We ran GAM on a (001) film of MoNi2 (about 8 Å thick ({0001} on the underlying hexagonal axes), with Pd for the outermost Ni) (remark: doubtful: the average over energy may be far from the value at the Fermi level itself, and can even change the other way) and found that its DOS within ~0.2 eV of EF is 0.955 states/eV per atom.